Simulation summary

Compound, Symmetry, System, Theory, H − H(I-4m2) [meV atom⁻¹]
ordered Sn0.5Ge0.5, F-43m, at 4 GPa, GGA-PBEsol, 69.82